Calculated properties

formula & space group & method & result \\
\hline
B2 ScIr & Pm-3m & r2SCAN+D3 & net moment 0.00 μB/atom \\
perovskite rubidium manganese fluoride & - & HSE06+D3 & calculated band gap 5.48 eV \\